First-principles data

gaseous Pt(OH)(acac), name: (acetylacetonato)(hydroxo)platinum
functional: ωB97M-V//ωB97X-D3(BJ)
remark: not checked against measurements
VIE: 8.30 eV
adiabatic ionisation energy: 7.87 eV
vertical electron affinity EA_v: 0.94 eV
EA (adiabatic): 1.61 eV
first VDE of the corresponding monoanion: 2.26 eV

a-In–Ga–Zn–O with cation ratio In:Ga:Zn = 1:4:1, Ga atom (bonded to 5 O at 1.81 to 2.17 Å), melt-quench model no. 4, without defects
functional: r2SCAN with semicore states
remark: such values missed their lab check; a learned potential made the glass
⁷¹Ga quadrupolar coupling constant C_Q: 13.1 MHz

isolated Ir adatom on Au(111) at an A step (square microfacet)
functional: transition-state theory on r2SCAN+rVV10
remark: this method missed its lab check on barriers; the adatom is metastable, as it's lower once it enters or rearranges the surface
k_hop,down per path (T = 25 °C): 180 s⁻¹
k_hop,down per path (T = 100 °C): 20000 s⁻¹
k_hop,down per path (T = 250 °C): 4.3e+06 s⁻¹
k_hop,down per path (T = 400 °C): 8.4e+07 s⁻¹

oxygen vacancy with incorporated sulfur near the interface between amorphous HfO2 and the amorphous InGaZn4O7 beneath it, 0.2 Å deep in a-HfO2, measured from interface 1
functional: HSE
remark: one site in one model; the passivant doesn't stay bonded at the defect; the defect moves or rebonds away from this site; includes a wider rearrangement of the stack; an unsure charge correction; its depth differs with its charge; this method missed its lab check
Fermi level above the amorphous InGaZn4O7 VBM at which charge states +6 and +4 have equal formation energy: 2.19 eV